Simulation summary

## h-boron nitride, V_B-V_N, at the measured lattice, charge -1, spin 1/2, about C2v symmetry, nucleus: N with 2 B at 1.39 to 1.40 Å, with the most spin, mean of 2 alike
DD-PBE0 on HSE06 geometries results
isotropic ¹⁴N hyperfine coupling a: 111 MHz
axial ¹⁴N hyperfine coupling b (A∥ = a + 2b): 22.2 MHz
net spin on the atom (in its Voronoi cell): 0.448 electrons

## disilicon dinitride oxide (Si2N2O) (space group Cmc2_1), N_O-H_i, charge -1, spin 1/2, about Cs symmetry, nucleus: N with 1 H at 1.03 Å and 2 Si at 1.70 Å, part of the defect, 1.7 Å from the atom with the most spin
r2SCAN on HSE06 geometries results
remark: this charge is never the stable one; in a test radical the isotropic part was over 25% off the all-electron value
isotropic ¹⁴N hyperfine coupling a: 114 MHz
axial ¹⁴N hyperfine coupling b (A∥ = a + 2b): -0.59 MHz

## wurtzite GaN (space group P63mc), P on N's site next to interstitial H, charge 0, spin 1/2, about Cs symmetry, nucleus: N with 4 Ga at 1.94 to 1.96 Å, 4.93 Å from the atom with the most spin
PBEsol on HSE06 geometries results
remark: this charge is never the stable one
isotropic ¹⁴N hyperfine coupling a: 15.6 MHz
axial ¹⁴N hyperfine coupling b (A∥ = a + 2b): 1.87 MHz
quadrupole coupling eQVzz/h of ¹⁴N: 0.34 MHz
net spin on the atom (in its Voronoi cell): 0.042 electrons

## c-silicon, Ge_Si-N_i, charge 0, spin 1/2, about Cs symmetry, nucleus: N with 3 Si at 1.73 to 1.77 Å, part of the defect, 1.73 Å from the atom with the most spin
HSE06 hybrid DFT results
remark: rough, as it's sensitive to the k-mesh
isotropic ¹⁴N hyperfine coupling a: 5.39 MHz
axial ¹⁴N hyperfine coupling b (A∥ = a + 2b): 1.08 MHz

## InGaZnO4 (space group P2/m), N on O's site next to Zn on Ga's site, Ga and Zn ordered in rows, charge +3, spin 1/2, on the O site with 1 Ga and 3 In at a mean 2.15 Å, about C1 symmetry, nucleus: N with 2 O at 1.34 to 1.35 Å and 1 In at 2.28 Å, part of the defect and with the most spin
PBEsol on HSE06 geometries results
isotropic ¹⁴N hyperfine coupling a: 26.3 MHz
axial ¹⁴N hyperfine coupling b (A∥ = a + 2b): 33.3 MHz
quadrupole coupling eQVzz/h of ¹⁴N: 4.71 MHz
net spin on the atom (in its Voronoi cell): 0.555 electrons

## 4H-silicon carbide (space group P6_3mc), N_i-N_i, 4H polytype, charge -1, spin 1/2, about C1 symmetry, nucleus: N with 1 C at 1.38 Å and 3 Si at 1.80 to 2.01 Å, part of the defect and with the most spin
r2SCAN on HSE06 geometries results
remark: this charge is never the stable one; in a test radical the isotropic part was over 25% off the all-electron value
isotropic ¹⁴N hyperfine coupling a: 23.3 MHz
axial ¹⁴N hyperfine coupling b (A∥ = a + 2b): 21.0 MHz

## wurtzite aluminum nitride (space group P6_3mc), C_N-H_i, charge +1, spin 1/2, about Cs symmetry, nucleus: N with 4 Al at 1.84 to 1.92 Å, 3.18 Å from the atom with the most spin
r2SCAN on HSE06 geometries results
remark: in a test radical the isotropic part was over 25% off the all-electron value
isotropic ¹⁴N hyperfine coupling a: 3.96 MHz
axial ¹⁴N hyperfine coupling b (A∥ = a + 2b): 2.87 MHz

## beta-silicon nitride, V_N center, charge -2, spin 1/2, on the N site with 3 Si at a mean 1.74 Å, about Cs symmetry, nucleus: N with 3 Si at 1.73 to 1.74 Å, 3.4 Å from the atom with the most spin, mean of 2 alike
HSE06 hybrid DFT results
isotropic ¹⁴N hyperfine coupling a: 2.76 MHz
axial ¹⁴N hyperfine coupling b (A∥ = a + 2b): 0.61 MHz
quadrupole coupling eQVzz/h of ¹⁴N: -2.33 MHz
field-gradient asymmetry η: 0.14
net spin on the atom (in its Voronoi cell): 0.018 electrons
net s spin on the atom (in its PAW sphere): 0.001 electrons